First-principles data

Compound & Symmetry & Case & Theory & Remark & Result \\
\hline
orthorhombic dimolybdenum carbide & - & r2SCAN structure, axes a < c < b & PBEsol + Boltzmann transport with a constant mean free path & not checked against measurements & orbital magnetoresistance with the field perpendicular to the current (three-axis average, field × mean free path = 100 T nm) 3.1 %; orbital magnetoresistance with the field perpendicular to the current (three-axis average, field × mean free path = 1000 T nm) 62 %; three-axis-averaged longitudinal orbital magnetoresistance at Bλ = 100 T·nm 1.6 %; three-axis-averaged longitudinal orbital magnetoresistance at Bλ = 1000 T·nm 27 % \\
clean Si(001)-2×1, strained by −3.0% in its plane, with its top layer of As & - & reaction 2 As (top layer) → As2(g) + a dimer vacancy (desorption of a group V dimer) at the two atoms of one dimer (bare As and bare As), 2.22 nm² cell & RPBE//r2SCAN+rVV10 & not checked against measurements; for the first to leave a perfect terrace & reaction energy ΔE$_r$ to the isolated products 4.37 eV \\
orthorhombic rhodium silicide (RhSi) & Pnma & vacancy-mediated Si self-diffusion jump, 3.62 Å jump with fractional vector 0.13, -0.5, -0.5 & GGA-PBEsol & not checked against measurements & forward hop barrier 1.74 eV \\
α-gallium oxide & R$\bar{3}$c & $\mathrm{As_{Ga}}$ defect, neutral, 1e20 defects/cm³, 300 K, relaxation-time approximation & r2SCAN + T-matrix and Boltzmann transport & this method missed its lab check; may not be converged in the phonon mesh & frequency below which phonons carry 50% of the heat 2.5 THz; MFP at the 50% point of the phonon thermal conductivity accumulation function 58 nm \\
single copper adatom on rhodium (111) subjected to 3% in-plane biaxial compression & - & - & GGA-PBEsol & the same calculation in r2SCAN+rVV10 missed its lab check on metal adatoms & adsorption energy relative to the free atom (negative = bound) -3.364 eV \\
Zr-alloyed CaTiO$_3$ perovskite with 3 Zr on the Ti sublattice per 8 formula units & - & one quasi-random cell, stress-free, space group P1, pseudocubic axes a ≤ b ≤ c, single domain at 0 K and fixed strain & r2SCAN+rVV10 with PBEsol's Born charges and ε∞ & this method missed its lab check; the cell is polar, so this may be a frozen ferroelectric's response; r2SCAN+rVV10 overestimates undoped CaTiO3's permittivity & mean static relative permittivity 70.0; a-axis static dielectric constant 81.5; b-axis static dielectric constant 82.0; c-axis static κ 46.4 \\
Si(110) with all other surface sites terminated by H & - & reaction CH3* + H* → CH4(g) (recombinative desorption) at two top atoms that surface each other across a trough (Si-CH3 and Ge-H), 1.25 nm² cell & transition-state theory on HSE06-D3(BJ)//r2SCAN+rVV10 with a ωB97M-V cluster correction & r2SCAN+rVV10 missed its lab check on barriers & log10 of the rate constant of crossing the barrier in s⁻¹ (from the start of the path, 400 °C) -9.6; log10 of the rate constant of crossing the barrier in s⁻¹ (from the start of the path, 600 °C) -4.4; log10 of the rate constant of crossing the barrier in s⁻¹ (from the start of the path, 800 °C) -1.1; log10 of the rate constant of crossing the barrier in s⁻¹ (from the start of the path, 1000 °C) 1.1 \\
Al(CH$_3$CH(CH$_3$)O)(C$_2$H$_5$)$_2$ on the Al-terminated γ-TiAl(110) surface & - & - & rev-vdW-DF2 & this method missed its lab check on binding energies; some starts fell apart, so it may be short-lived & adsorption free energy in the harmonic approximation at 200 °C and 10 Pa -0.47 eV; adsorption free energy in the harmonic approximation at 300 °C and 10 Pa -0.15 eV; adsorption free energy in the harmonic approximation at 400 °C and 10 Pa 0.17 eV \\
amorphous InGaZnO4 of low density (5.53 g/cm³) & - & O atom (bonded to 1 In and 2 Ga; 2.98 Å from the defect) at an O vacancy holding one H (charge +1; as H on metal; the missing O was bonded to 1 Ga and 2 Zn; nearest metals Ga at 1.7 Å, Zn at 2.0 Å, Ga at 3.0 Å, Zn at 3.1 Å and Ga at 3.7 Å) & r²SCAN & such values missed their lab check; a learned potential made the glass & electric quadrupole coupling constant C_Q of the O-17 nucleus 5.04 MHz; asymmetry parameter of the nuclear quadrupole interaction 0.76 \\
gaseous HfCl3(NCO)⁻ & - & doublet, anion of: trichloro(isocyanato)hafnium & ωB97X-D3(BJ) & - & stockholder (Hirshfeld) charge on Hf 0.44 e; net charge on each Cl atom from Hirshfeld population analysis -0.33 e; Hirshfeld charge on the isocyanato ligand -0.46 e; unpaired spin population on hafnium from Hirshfeld analysis 0.84; Hirshfeld spin density on each chlorine atom 0.04; Hirshfeld spin population on the isocyanato ligand 0.05 \\
reaction Ir(acac)3* → Ir(CH3C(O)CC(CH3)O)(acac)2* + H* on Ir(111) precovered with 5.0 O per nm² & - & 1.61 nm² cell, acac: acetylacetonate & rev-vdW-DF2 & this method missed its lab check on clean surfaces' barriers & transition-state energy relative to the adsorbed reactant 0.67 eV; change in transition-state energy from the clean surface, with both energies relative to the gas 0.74 eV \\
Co_i in CDO (SiCOH), CH3/Si = 2/3 & - & charge 0, mean over cells & r2SCAN+rVV10 on r2SCAN geometries & not checked against measurements; the glass is a bond-switching model; charge or spin leaves the guest in some cells; an electronic state is unsure; a lower path may be missing; a saddle is unconfirmed & activation barrier for moving 10 Å from the ground-state site 1.98 eV \\
bare Ru(0001) & - & C atom (bonded to 2 F and C, and to Ru of the surface; C-F 1.35 to 1.48 Å, C-C 1.50 Å, C-surface Ru 2.10 Å) of intact adsorbed hexafluorobutadiene, coverage 0.99 per nm² & PBEsol ΔSCF on r2SCAN+rVV10 geometries & not checked against measurements & E$_B$(C 1s) + Φ(adsorbate-free surface) − E$_B$(C 1s, C bonded to 2 F and C in C$_4$F$_6$ gas) -3.54 eV \\
clean Co(0001) surface & - & S atom (in CH3S; bonded to C, and to 3 Co of the surface) of reacted MeSH (split into CH3S (on Co) and H (on Co)), coverage 1.19 per nm² & r2SCAN ΔSCF on r2SCAN+rVV10 geometries & its lab check passed, but had no case like this; other products may be lower & sulfur 2p3/2 electron binding energy below the Fermi level after calibration against a single experimental peak 162.32 eV \\
(101)-oriented α-cristobalite SiO$_2$ with surface fluorine at an areal density of 4.9 × 10¹⁴ cm⁻² & - & recoil ejection of O from the surface, kick 25° from the outward normal at a random open azimuth to the O atom, which has 2 O-Si bonds to the surface and lies 1.42 Å below the highest atom, 1.63 nm² cell at 0 K & r2SCAN+rVV10 on r2SCAN geometries & not checked against measurements & vertical dissociation energy for removing a neutral oxygen atom at fixed geometry 9.56 eV \\
CH$_2$CHCHCH$_2$ adsorbed on θ-CuAl$_2$(001) with Al termination & - & - & rev-vdW-DF2 & - & shortest adsorbate-to-substrate C–Al bond distance 2.01 Å; C-C bond length of the adsorbed species 1.53 Å \\
amorphous indium zinc oxide with an atomic In:Zn ratio of 1:3 & - & Zn atom (bonded to 5 O; 3.05 Å from the defect) at interstitial H (charge +1; as a hydroxyl; nearest metals Zn at 2.2 Å, Zn at 2.3 Å, In at 2.7 Å, In at 2.8 Å and Zn at 2.9 Å) & LAK on r2SCAN geometries & such values missed their lab check; a learned potential made the glass; the sign means little, as η is near 1 & ⁶⁷Zn NMR quadrupolar coupling parameter C_Q 28.3 MHz \\
1T-HfS2 & P-3m1 & H on S's site & r2SCAN+rVV10 with HSE06 band edges & a further charge may be stable; this method missed its lab check & highest stable charge q 1 e; lowest stable charge state q 0.00 e \\
reaction SiCl* + H* → HCl* + Si* on Si-terminated TiSi(210) (axes b < c < a) & - & - & optB88-vdW//rev-vdW-DF2 & not checked against measurements & ΔE of reaction with adsorbates at infinite separation 1.04 eV \\
wurtzite-type AlN with gallium substituted on 50% of the cation sites & - & stress-free, one quasi-random Al24Ga24N48 cell & GGA-PBEsol & - & a-axis lattice constant 3.146 Å; lattice parameter c 5.094 Å \\
a 5-atom Ru cluster on bare cubic TaN(100), distorted & - & lowest form found, unreacted with the surface & GGA-PBEsol & the same calculation in r2SCAN+rVV10 missed its lab check; a soft, vacancy-free slab, unlike the real crystal & energy per metal atom referenced to the bulk phase of the metal 1.63 eV; E$_{bind}$ per atom, free-atom reference (positive = stable) 6.13 eV; fragmentation energy, N → 3 + 2 atoms, both fragments adsorbed 1.36 eV \\
fluorinated monoclinic ZrO2(-111), with 18.0 F per nm² & - & reaction Zr* + 4 F* + 3 Hacac(g) → Zr vacancy + ZrF(acac)3(g) + 3 HF(g) at a top Zr atom (originally bonded to already come out onto the surface, 6.4 Å from its site, and has 6 F), in a rebuilt form of the surface, 1.33 nm² cell & rev-vdW-DF2//r2SCAN+rVV10 & r2SCAN+rVV10 missed its lab check on which materials etch; the surface has many rebuilt forms, and lower ones may exist; the surface is metastable, as it has a lower form & total reaction energy per atom removed 2.11 eV \\
Si(100)-(2×1) surface with every surface dimer terminated by one H per atom & - & etch step H2O2(g) → H2O (near the surface, with no covalent bond to it) + O (on the site's own Si and its neighbour Si), with the surface's Si-Si parted (the first reaction of H2O2 near the Si-Si back bond of (*O)(*Si)(*SiH)SiH; O inserted in one of its back bonds), 1.18 nm² cell & RPBE//r2SCAN+rVV10 & r2SCAN+rVV10 missed its lab check on barriers; another bond may react more easily & barrier height measured from the adsorbed state 0.48 eV; E$_{TS}$ relative to the separated reactants 0.56 eV; reverse activation barrier, E$_a$,rev 5.43 eV; overall barrier height, max(E$_j$ − E$_i$) for state j after state i 0.56 eV \\
the gas-phase silylation TaBr5 + Si2H6 → Ta(SiH3)Br4 + SiH3Br & - & - & ωB97M-V on a saddle from the learned potential OrbMol-v2 & not checked against measurements; DFT didn't confirm this saddle & electronic energy of the singlet transition state relative to the separated reactants 122.4 kJ/mol \\
monoclinic tungsten trioxide (WO$_3$) & P2$_1$/c & $\mathrm{Y_{W}}$ defect, in the growth that favours it most, with chemical potentials relative to the elements of -8.69 eV for Y and -5.96 eV for W & r2SCAN with HSE06 band edges & not checked against measurements & defect formation energy of the -3 charge state for E$_F$ at the valence band edge 9.53 eV; formation energy ΔE$_f$ with the Fermi level at the center of the bandgap 4.87 eV \\
aqueous conversion of [VO(C3H2O4)(OH)(H2O)2] (distorted octahedral, singlet, ligand bound by 2 carboxyl O) to [VO2(C3H3O4)(H2O)] (trigonal bipyramidal, singlet, ligand bound by 2 carboxyl O, protonated at carboxyl O) & - & balanced by liquid water; ligand, in any protonation state: malonate & PBE0-D3(BJ)/SMD//B3LYP-D4 with no outer waters & not checked against measurements & ΔG° at 25 °C -2.3 kJ/mol \\
4H-SiC & P63mc & Ag on Si's site, on the hexagonal site of Si, net spin 2 μB at charge +1 and 3 μB at charge 0 & DD-r2SCAN & - & mass-weighted structural difference ΔQ = (Σ m$_i$ ΔR_i²)^½ between charge states +1 and 0 0.59 amu^½ Å; peak atomic displacement for the +1/0 charge-state pair 0.04 Å \\
cubic aluminum (Al) & Fm$\bar{3}$m & freestanding [111]-oriented nanowire, 0.45 nm in diameter,, 7 atoms per repeat, 300 K, current along the wire & PBEsol on rescaled r2SCAN geometries & not checked against measurements & ballistic quantum conductance at ΔE$_F$ = -0.2 eV 2.00 G₀; ballistic quantum conductance at ΔE$_F$ = -0.1 eV 2.00 G₀; ballistic quantum conductance at ΔE$_F$ = +0.1 eV 2.11 G₀; ballistic quantum conductance at ΔE$_F$ = +0.2 eV 2.74 G₀ \\
excess Si atom in non-crystalline Ta$_{50}$N$_{32}$O$_{18}$ & - & relaxed from the largest voids, mean over sites & r²SCAN & a learned potential made the glass & net atomic charge of Si from Bader analysis, saddle point of the easiest hop 1.15 e; Si Bader volume in the transition state for the lowest-barrier migration hop 12.9 Å^3; atomic magnetic moment of Si at the saddle of the minimum-barrier hop 0.0 Bohr magnetons; d$_{min}$(Si–X), X = any atom, at the lowest-energy-barrier saddle point 1.81 Å \\
amorphous Si$_2$N$_2$O functionalized with NH$_2$ at 1.7/nm², OH at 3.4/nm² and NH at 3.4/nm² & - & reaction O-H* + GeH4 → O-GeH3* + H2, 1.18 nm² cell & r2SCAN+rVV10 & one patch of a glass that a learned potential made; the slab has a lower form & H-H separation at the saddle point (bond formed in the reaction) 0.79 Å; Ge–O separation at the saddle point for the bond that forms 3.28 Å; O–H separation at the saddle point for the bond that breaks 1.72 Å; Ge–H separation at the saddle point for the bond that breaks 2.26 Å; TS imaginary frequency (lower bound) 194 cm⁻¹; zero-point energy difference between the transition state and the separated reactants -0.02 eV \\
hydroxylated m-HfO$_2$($\bar{1}$11) surface (OH coverage: 2.3 nm⁻² terminal, 2.3 nm⁻² bridging) & - & band of the bend of OH bonded to two Hf (mixed with the Hf-O stretch of OH bonded to two Hf; the 4th highest in wavenumber of 5 such; one mode per cell) at the reacting site after the step O-HfCl3* + H2O → O-HfCl2(OH)* + HCl (earlier: HfCl4 binds at O-H and loses Cl as HCl), 1.3 nm² cell & GGA-PBEsol & not checked against measurements; the product may have lower forms & IR band intensity per simulation cell (electric field along the surface normal) 7.3 km/mol \\
rhombohedral Ca$_2$Pd$_3$Ge (calcium palladium germanide) & R$\bar{3}$m & - & r²SCAN & not checked against measurements & G/A (ballistic) across (0001) 0.455 ×10¹⁵ S/m²; G/A (ballistic) across (10$\bar{1}$0) 0.302 ×10¹⁵ S/m²; G/A (ballistic) across (11$\bar{2}$0) 0.305 ×10¹⁵ S/m²; G/A (ballistic) across (10$\bar{1}$1) 0.321 ×10¹⁵ S/m²; average Sharvin conductance per unit area over all plane orientations 0.365 ×10¹⁵ S/m² \\